Calculated properties

crystal  space group  theory  vt (polycrystal) [km s⁻¹]  θD from the mean sound velocity [K]
Rb2SrSnPbSe4  Cm, #8  PET-MAD-S 1.6 (machine-learned potential)  1.427  145.9
Cd2Si2As3N  C2, #5  PET-OMat-S (machine-learned potential)  2.525  304.4